monoclinic Pd3Te4 in C2/m, monoclinic; rVV10; V/N: 24.8 A^3/atom
Ir3Co, (100) film, about 8 Å thick, with Rh for the outermost Co; PBEsol; magnetization M: 0.23 μB/atom
monoclinic Na2LaYTe2S2 in P2/m, monoclinic; vdW-DF2; V/N: 31.2 A^3/atom
monoclinic ordered InP0.4As0.6(100) surface in C2, monoclinic, 9.5 Å film; HSE06; mean nearest-neighbour distance: 2.574 Å; film thickness (nucleus to nucleus): 8.629 Å; minimum atomic pair distance r_min: 2.378 Å
tetragonal V2MoMn in P4/mmm, tetragonal, neutral Mo-on-Mn antisite defect (Mo_Mn), 32-atom cell; r²SCAN; electronic density of states near the Fermi level (within about 0.4 eV): 0.600 states/eV per atom
tetragonal Pb4SnSSe4(100) surface in I4/m, tetragonal, 19.1 Å film; r²SCAN; E_surf: 0.29 J/m^2
tetragonal MgIrZn in I4mm, tetragonal; HSE06 (remark: doubtful: it includes the strain energy of another functional's geometry); formation energy: -0.37 eV/atom
monoclinic Cr2Ag2SbS6(010) surface in C2/m, monoclinic, 5.4 Å film; HSE06; mean nearest-neighbour distance: 2.338 Å; film thickness (nucleus to nucleus): 3.886 Å; minimum atomic pair distance r_min: 2.279 Å
monoclinic Sr4Ca3Au2 in C2/m, monoclinic; BEEF-vdW; calculated band gap: 0.00 eV
HgGaTeI, Zn dopant on a Ga site (ZnGa) in a sheet, 1 in 9; HISS; calculated largest energy gap near the Fermi level: 1.474 eV; calculated energy gap between occupied and unoccupied states: 0.709 eV; net magnetic moment of the simulation cell (spin only): 1 Bohr magnetons; largest atomic spin magnetic moment: 0.169 Bohr magnetons
rhombohedral Ag4Cu3 in R-3m, rhombohedral, neutral interstitial N (N_i), 28-atom cell, Cu-rich; TM (remark: doubtful: it includes the strain energy of another functional's geometry); ΔEf: 1.01 eV
tetragonal TiNb2Sb in P4_2/mmc, tetragonal, Sn dopant on a Sb site (SnSb), 1 in 8; r2SCAN+rVV10; substitution energy E_sub: 0.48 eV
orthorhombic FeSeO4 in Pmn2_1, orthorhombic; HSE12s (remark: not the ground state); calculated band gap: 3.54 eV
hexagonal ZrIrSn in P-62c, hexagonal, In dopant on a Sn site (InSn), 1 in 12; r2SCAN-L; electronic density of states near the Fermi level (within about 0.4 eV): 0.379 states/eV per atom
Rh3Sn4 in C2/m, (100) surface, 18.8 Å film; r²SCAN; work function: 4.24 eV
tetragonal Ag3Cu7 in P4/mmm, tetragonal; PBEsol; formation energy: 0.04 eV/atom
monoclinic Pd2Au3Sn2(010) surface in C2/m, monoclinic, 3.5 Å film; r²SCAN (remark: doubtful); electronic density of states near the Fermi level (within about 0.2 eV): 0.411 states/eV per atom
Cd2ZnSeTe2 in I-4m2, (100) surface, 6.6 Å film; r²SCAN; conduction band minimum below the vacuum level: 3.67 eV
monoclinic CaCoF5 in C2/c, monoclinic, Bi dopant on a Ca site (BiCa), 1 in 4; r²SCAN (remark: not the ground state); a: 9.006 Å; b-axis length: 6.535 Å; unit cell dimension c: 7.599 Å; mean dopant-site bond length (CN = 7): 2.323 Å; per-atom volume change ΔV/V0: 1.725 %
tetragonal IrRhIn2 in P4/mmm, tetragonal; r²SCAN; a: 4.589 Å; unit cell dimension c: 3.154 Å
cubic MgTiZn2(110) surface in Fm-3m, cubic, 4.5 Å film; r²SCAN; E_surf: 1.17 J/m^2
tetragonal CdAs2 in P4_12_12, tetragonal; WC; calculated smallest direct gap: 0.699 eV
trigonal V2CoNi2Si4 in P3m1, trigonal; MACE-MPA-0 (machine-learned potential); bulk modulus B0: 152 GPa
Hf3Zr2C2N3 in C2/m, Bi substituting for Hf (next to 3 C and 3 N), 1 in 9; r2SCAN+SOC; electronic density of states near the Fermi level (within about 0.4 eV): 0.223 states/eV per atom
orthorhombic Mo2RhNi(110) surface in Pmmm, orthorhombic, 6.6 Å film; r²SCAN; calculated band gap: 0.00 eV
hexagonal Hf6AlAs2 in P-62m, hexagonal; LAK; electronic density of states near the Fermi level (within about 0.4 eV): 0.312 states/eV per atom
Rb2AgNiF6 in Fm-3m, (110) surface, 5.9 Å film; r²SCAN; mean nearest-neighbour distance: 2.094 Å; film thickness (nucleus to nucleus): 5.321 Å; minimum atomic pair distance r_min: 1.790 Å
rhombohedral Zr2Fe3Ni in R-3m, rhombohedral; PBEsol (remark: not the ground state); a: 4.793 Å; unit cell dimension c: 12.22 Å
Ba2Ga3Si in P-6m2, (11-20) surface, 6.5 Å film; r2SCAN+SOC; work function: 3.08 eV
trigonal Hg3InGa2Te3I3 in P31m, trigonal; LDA; mh* (harmonic average over directions): 0.256 mₑ; arithmetic mean of the Voigt and Reuss shear moduli: 15.37 GPa; polycrystalline Young's modulus (Hill): 40.20 GPa; highest zone-center phonon frequency of the computed cell: 266.0 cm^-1; Poisson's ratio (Voigt–Reuss–Hill average): 0.308
monoclinic NiAl2(100) surface in C2/m, monoclinic, 19.2 Å film; r²SCAN; work function: 4.49 eV
tetragonal Ti2VGe2(100) surface in P4/mbm, tetragonal, 13.1 Å film; r²SCAN; mean nearest-neighbour distance: 2.553 Å; film thickness (nucleus to nucleus): 12.04 Å; minimum atomic pair distance r_min: 2.506 Å